Calculated properties

tetragonal MgZnSe₂ in P4̄m2, no. 115, Sc on the Zn site (Sc(Zn)), an ordered alloy
functional: HSE06
d_min(Sc–Se), q = 0: 2.61 angstrom
off-center distance of the Sc dopant, charge state 0: 0.01 angstrom